DFT results

formula, system, theory, remark, result
fluorinated rutile SnO2(110) surface with F coverage of 9.3 nm⁻², "reaction Sn(OCH3)3* + F* + CH3OH(g) → Sn(OCH3)4* + HF(g) at a top Sn atom (originally bonded to 5 O and 1 F), periodic surface cell, 1.29 nm² in area", r2SCAN+rVV10, not checked against measurements; a state may be metastable; sensitive to the slab's thickness, reaction energy of the ligand's uptake 0.22 eV
"dried amorphous SiO2, with strained, exposed Si and 1.4 free OH per nm²", "reaction O-H* + WF6 → O-WF5* + HF (first ligand exchange), simulation box cross-sectional area: 1.45 nm2", r2SCAN+rVV10, one patch of a glass that a learned potential made, "highest occupied level of the slab (before the step, relative to vacuum) -8.01 eV; lowest unoccupied level of the slab (before the step, relative to vacuum) -2.22 eV; change in the cell's outward dipole (at the transition state, from the surface before the step) -0.04 e Å"